[Ca(NH₃)(H₂O)₇]²⁺ in aqueous solution, square antiprismatic, singlet | B3LYP-D4/C-PCM with no outer waters | Ca–N(ammine) bond distance: 2.544 angstrom | shortest Ca–O(aqua) bond length: 2.460 angstrom | largest Ca–Ow bond distance: 2.509 angstrom